Simulation summary

InGaZnO4 with an amorphous structure, O atom (bonded to 3 In and 1 Ga; 3.34 Å from the defect) at an O vacancy holding two H (charge +2; as one H on metal and a hydroxyl; the missing O was bonded to 3 In; nearest metals In at 2.0 Å, In at 2.1 Å, In at 2.3 Å, Zn at 3.1 Å and In at 3.2 Å) by r2SCAN (remark: such values missed their lab check; a learned potential made the glass) => quadrupole coupling C_Q of ¹⁷O 2.59 MHz, field-gradient asymmetry η 0.15